Simulation summary

Crystal, Symmetry, Functional, Plasma frequency ωp [eV], RMS Fermi velocity [×10⁵ m/s], ρ0λ product [×10⁻¹⁶ Ω m²], Minimum plasma frequency [eV], "ωp,max [eV]", Best-axis ρλ [×10⁻¹⁶ Ω m²]
La2RuCuZn, P21/m, r2SCAN meta-GGA, 2.74, 3.09, 22.2, 1.90, 3.48, 15.0
La4AuGaN, Cmcm, r2SCAN meta-GGA, 1.92, 2.04, 30.0, 0.95, 2.28, 21.4
PaHICl, R3m, r2SCAN+rVV10, 0.31, 1.30, 740, 0.03, 0.38, 496
LaHfIn6, P4/mmm, r2SCAN meta-GGA, 5.01, 7.70, 16.7, 4.88, 5.07, 16.0
CaCo3, R-3m, r2SCAN meta-GGA, 3.34, 3.42, 19.4, 2.67, 3.63, 17.0
ScTaNb4, P-1, r2SCAN meta-GGA, 4.79, 3.77, 8.60, 3.80, 5.79, 6.20
Sr3Cu2Au4, C2/m, r2SCAN meta-GGA, 4.95, 8.38, 17.4, 3.78, 5.54, 14.2
Ni6PdCu5, Immm, r2SCAN meta-GGA, 5.23, 3.45, 8.67, 5.01, 5.35, 8.01